Sn3AlSr in I4mm / r2SCAN / real dielectric function ε_1(633 nm) 2.4 / imaginary part of the relative permittivity at 633 nm 25
Ga2CaBr8 in C2/m / HSE06 / calculated min. direct gap 4.29 eV / calculated band gap in the presence of spin-orbit coupling 4.15 eV / calculated E_g^dir (with SOC) 4.15 eV